Within rev-vdW-DF2, the reaction CH3NH* → CH3N* + H* on Si-terminated C49-TiSi2(021) (axes a < c < b) (remark: not checked against measurements) is found to have a ΔEr (each adsorbed species calculated separately) of 0.05 eV.
one Cl atom replacing one O atom in amorphous In-Ga-Zn oxide (In:Ga:Zn atomic ratio 1:2:1) (fourfold oxygen site, bonds before substitution 1.84 and 1.93 Å to Ga, 2.10 Å to In and 2.30 Å to Zn, εF at the CBM, ½Cl₂ and ½O₂ as references) was studied in HSE06 (relaxed in HSE06) (remark: a learned potential made the glass; not checked against measurements; one site in one model; the ion has left its site, so it's more like an interstitial near a neutral vacancy; includes a lasting rearrangement of the glass), where its formation energy in charge state -1 equals 3.18 eV.